Calculated properties

Crystal  Space group  Case  Method  Result
SrCaS2  I41/amd  -  GGA-PBEsol  cell volume per atom 24.6 Å3/atom
Cs2V5O13  I4mm  -  r²SCAN  largest local magnetic moment (spin contribution) 0.602 μ_B
intermetallic Ti3InAl2  P4/mmm  (1 1 0) face, t_film = 8.1 Å  HSE  computed energy band gap 0.00 eV
niobium rhodium phosphide NbRhP  Pnma  -  r²SCAN  E_form -0.98 eV atom⁻¹